## SrPd4Ag8 intermetallic in I4/mmm
r2SCAN meta-GGA results
ΔH_f: -0.18 eV/atom

## Sm2O2CN2 in P-3m1
r2SCAN meta-GGA results
ΔH_f: -2.34 eV/atom

## La5Ag2 intermetallic in C2/c, nonmagnetic calculation
r2SCAN meta-GGA results
ΔH_f: -0.11 eV/atom

## RhAs2 (rhodium arsenide) in P21/c
HSE06 hybrid DFT results
ΔH_f: -0.69 eV/atom

## Cu10In7 intermetallic in C2/m
r2SCAN meta-GGA results
ΔH_f: -0.05 eV/atom

## LiGeSbTe3 in P3m1
r2SCAN meta-GGA results
ΔH_f: -0.33 eV/atom

## LuHgPb intermetallic in Cmmm
r2SCAN meta-GGA results
ΔH_f: -0.33 eV/atom

## ordered CdSe0.25S0.75 in P-43m
r2SCAN+rVV10 results
ΔH_f: -0.77 eV/atom

## MgFeBr4 (magnesium iron bromide) in P-1
r2SCAN+U results
ΔH_f: -1.28 eV/atom

## Sr6CaSnB6O18 in R-3
r2SCAN meta-GGA results
ΔH_f: -2.96 eV/atom

## Sc9Sn3N2 (scandium tin nitride) in P-3m1
r2SCAN meta-GGA results
ΔH_f: -1.05 eV/atom

## sulvanite-type VCu3Te4
r2SCAN+rVV10 results
ΔH_f: -0.28 eV/atom

## FeZn7 intermetallic in Fm-3m
r2SCAN meta-GGA results
ΔH_f: 0.01 eV/atom

## chalcopyrite MgSiAs2
r2SCAN+rVV10 results
ΔH_f: -0.41 eV/atom

## CrWO4 (chromium tungsten oxide) in Cmmm
r2SCAN meta-GGA results
ΔH_f: -2.31 eV/atom

## Sr2Nb2O7 (strontium niobium oxide) in C2/m
r2SCAN meta-GGA results
ΔH_f: -3.13 eV/atom

## Bi4Ru6O19 in P1
r2SCAN meta-GGA results
ΔH_f: -1.14 eV/atom

## alpha-CdSO4
r2SCAN meta-GGA results
ΔH_f: -1.53 eV/atom
measured: formation enthalpy = -926.17 kJ/mol (298 K)

## AgCuS3 (silver copper sulfide) in C2/c
r2SCAN meta-GGA results
ΔH_f: -0.04 eV/atom

## Al4SiO8 in C2/m
HSE06 hybrid DFT results
ΔH_f: -3.04 eV/atom

## Cu2ZnSiS4 in Pmn21
r2SCAN meta-GGA results
ΔH_f: -0.68 eV/atom

## Hf3NbC4 in Pm-3m
r2SCAN meta-GGA results
ΔH_f: -0.98 eV/atom

## Y4PtCd intermetallic in F-43m
r2SCAN meta-GGA results
ΔH_f: -0.66 eV/atom

## Nb6Co16Si7 in Fm-3m
r2SCAN meta-GGA results
ΔH_f: -0.47 eV/atom

## Cu2CoO4 in Fd-3m
r2SCAN+U results
ΔH_f: -0.92 eV/atom

## La8Sn5Te (lanthanum tin telluride) in I-4
r2SCAN meta-GGA results
ΔH_f: -1.03 eV/atom

## Pd2SnSe3 (palladium tin selenide) in P-3m1
r2SCAN meta-GGA results
ΔH_f: -0.38 eV/atom

## Fe13Sn2 intermetallic in P-1
r2SCAN meta-GGA results
ΔH_f: 0.05 eV/atom

## HgAg2SiSe2S2 in Pmn21
r2SCAN meta-GGA results
ΔH_f: -0.36 eV/atom

## Sc3CuGe3 in C2/m
r2SCAN meta-GGA results
ΔH_f: -0.78 eV/atom

## Ti4CrGe3 (titanium chromium germanide) in I4/mcm
r2SCAN meta-GGA results
ΔH_f: -0.63 eV/atom

## Zn2Si2AsP3 in C2
r2SCAN meta-GGA results
ΔH_f: -0.37 eV/atom